| formula | symmetry | system | theory | frequency of the lowest Γ-point optical mode (negative values denote imaginary frequencies) [cm-1] | mean high-frequency relative permittivity | direction-averaged n(0) | observed |
|---|---|---|---|---|---|---|---|
| silica | I41/amd | -0.5% uniaxial strain along [100] | DFT-PBEsol | -34.77 | 1.890 | 1.375 | unstrained SiO2 (quartz, P3121): refractive index = 1.553 (at 589.3 nm, 293 K); unstrained SiO2 (α-quartz, P3121): electronic permittivity = 2.4 |